Calculated properties

Compound  Symmetry  Case  Method  Remark  Result  experiment
SiH3Br adsorbed on Mo(111)  -  -  optB88-vdW//rev-vdW-DF2  the same calculation in rev-vdW-DF2 missed its lab check on binding energies  Gibbs free energy change on adsorption (harmonic) at 200 °C and 10 Pa -0.88 eV; Gibbs free energy change on adsorption (harmonic) at 300 °C and 10 Pa -0.63 eV; Gibbs free energy change on adsorption (harmonic) at 400 °C and 10 Pa -0.40 eV  -
the reaction cyclo[C(CC)CHCHC(CH)CHCH]* → cyclo[C(C)CHCHC(CC)CHCH]* + H* on Ru(0001)  -  -  RPBE//rev-vdW-DF2  not checked against measurements  reaction energy for separately adsorbed reactants and products -0.16 eV  -
N(CH3)3(ads) on Pt(111)  -  -  optB88-vdW//rev-vdW-DF2  the same calculation in rev-vdW-DF2 missed its lab check on binding energies  Gibbs free energy change on adsorption (harmonic) at 200 °C and 10 Pa -0.16 eV; Gibbs free energy change on adsorption (harmonic) at 300 °C and 10 Pa 0.09 eV; Gibbs free energy change on adsorption (harmonic) at 400 °C and 10 Pa 0.35 eV  -
InGaZnO4 in a low-density amorphous state at 4.75 g/cm³  -  In atom (bonded to 5 O and 1 H; to 5 O without the defect; 2.06 Å from the defect) at interstitial H (charge -1; as H on metal; nearest metals In at 1.9 Å, In at 2.1 Å, In at 2.8 Å, In at 2.8 Å and Zn at 2.9 Å)  DFT-r2SCAN  such values missed their lab check, which had only other elements; a learned potential made the glass; the structure isn't a minimum in HSE06; usually not the lowest form at this charge  ¹¹⁵In quadrupolar coupling constant C_Q 214 MHz; EFG asymmetry parameter η 0.64  -
dissociative (e,2e) ionization of gas-phase Si(SiH3)2 to SiH3⁺ and neutral Si(SiH3)  -  -  PBE0-D3(BJ)//ωB97X-D3(BJ)  not checked against measurements  reaction threshold energy from thermochemistry at 0 K 10.87 eV  -
substrate-free film of 4 cation layers cut parallel to (001) from crystalline GeO2 of the α-PbO2 structure type (Pbcn)  -  indexed on a 4.3 × 5.3 × 4.8 Å cell, bare  r²SCAN+rVV10  the same calculation in HSE06 missed its lab check; it may have no barrier to the lower form; only metastable; the k-mesh can miss a band edge  IP (bulk VBM, average of both sides) 8.69 eV  -
bare monoclinic WO3(001)  -  ordered monolayer of the amine C8H19N (R-NH2 → RNH2*, R = octyl)  r²SCAN+rVV10 on rev-vdW-DF2 geometries  not checked against measurements; a small difference, which magnifies errors  energy change per molecule added on taking the packing density from 1.84 to 3.69 per nm² (negative if energy is released) -2.2 eV  -
diffusion of subsurface H toward the Al/Ni-terminated NiAl(110) surface  -  the most weakly bound atom of an adsorbed layer of 10.0 H atoms/nm² (7 per cell), with the others left on the surface, from its most stable site up to 2.15 Å deep to that on the surface  BEEF-vdW on rescaled rev-vdW-DF2 geometries  not checked against measurements  overall ΔE‡ (no ZPE correction) 0.41 eV  -
HfSi2  Cmcm  interstitial silicon (Si(i))  RPBE + dilute-defect thermodynamics  not checked against measurements  low-T effective defect formation energy, E_f^eff, for the on-stoichiometry crystal 3.37 eV  -
the reaction Al(CH3CH(CH2)CH3)* + H* → Al* + CH3CH(CH3)CH3* on Al/Sc-terminated Al3Sc(111)  -  -  RPBE//rev-vdW-DF2  -  E_act vs. separately adsorbed reactants 2.04 eV  -
rock-salt HfN  Fm-3m  -  DFT-r2SCAN  -  a 4.525 Å  a = 4.54 Å (rock-salt)
initially unpassivated, dimerized silicon (100) in the buckled p(2×2) structure, after taking up 6.8 HF per nm² by adsorption  -  removal of one surface atom as SiF4(g), 1.18 nm² cell  HSE06//r²SCAN+rVV10  not checked against measurements; a rebuilt layer, which a real surface needn't reach; an upper bound  removal energy at the easiest site found, with any ligands taken from the surface 2.41 eV  -
gaseous MoCp(OMe)⁺  -  quartet, cation of: (cyclopentadienyl)(methoxo)molybdenum  B2GP-PLYP-D3(BJ)//ωB97X-D3(BJ)  the doublet is spin-contaminated, so the true gap may differ much  ΔE_elec (doublet − quartet) 0.49 eV  -
an O vacancy near the interface of amorphous SiO2 on amorphous InGaZnO4  -  0.8 Å into the amorphous InGaZnO4 from interface 1, at a site bonded to 1 Ga + 1 In + 1 Si, Fermi level at the VBM of amorphous InGaZnO4, against O2 molecules  DFT-r2SCAN  one site in one model; not checked against measurements  ΔH_f (q = +1) 3.38 eV; ΔH_f (q = 0) 5.13 eV  -
isolated neutral Fe–Sb diatomic system  -  lowest electronic state found  scalar-relativistic r²SCAN  -  energy of the next electron configuration found above the lowest at 1.1 Å separation 0.75 eV; energy of the next electron configuration found above the lowest at 1.2 Å separation 0.23 eV; energy of the next electron configuration found above the lowest at 1.3 Å separation 0.03 eV; energy of the next electron configuration found above the lowest at 1.4 Å separation 0.05 eV; energy of the next electron configuration found above the lowest at 1.5 Å separation 0.22 eV; energy of the next electron configuration found above the lowest at 1.6 Å separation 0.31 eV  -
BMe3 adsorbed on bare cubic TaN(100), distorted  -  coverage 0.65 per nm², intact  r²SCAN+rVV10  the thin slab distorts; the surface is metastable, as it has a lower form  net charge of the adsorbed species by Bader partitioning -0.03 e; change in work function on adsorption (ΔΦ) 0.06 eV  -